Calculated properties

Crystal & Symmetry & System & Theory & Result \\
\hline
MoTiS₂Se₂ & P3m1, No. 156 & uniaxially strained by +0.5% along [112̄0] & PBE+D3(BJ) & strain-induced change in total energy 0.188 meV per atom; uniaxial tensile stress (negative in compression) 0.743 GPa \\
WHfO₅ & Pmn2₁, No. 31 & uniaxially strained by -1% along [001] & PET-OMAD-S (machine-learned potential) & strain-induced change in total energy 0.888 meV per atom; uniaxial tensile stress (negative in compression) -1.970 GPa \\
silica & P6₃22, No. 182 & under biaxial strain of +1.5% in the (112̄0) plane, other dimensions fixed & r2SCAN & strain-induced change in total energy 4.372 meV per atom; mean biaxial stress (tension positive) 2.884 GPa \\
Ge₄STe₃ & Pm, No. 6 & +1.5% isotropic strain within the (010) plane & LDA & strain-induced change in total energy 2.861 meV per atom; mean biaxial stress (tension positive) 1.373 GPa \\